Calculated properties

Formula	Symmetry	Theory	Result
Sc10Mg5B12F3	P31m	r2SCAN	ρ_calc 3.03 g/cm3; energy relative to the most stable decomposition products 64 meV/atom; cohesive energy per atom 5.25 eV/atom; density of states at the Fermi level 0.48 per eV per atom
Ag7Bi8As9	Pm	r2SCAN+rVV10	magnetic moment 0.00 μ_B/atom